Computed values

Task: estimate the r2SCANh result for YBaKCl₆ (P-6, no. 174).
Answer: computed band gap 5.63 eV

Q: What does r2SCAN+rVV10 give for CsMgPdF5 (Imma)?
A: The bulk modulus is 51 GPa.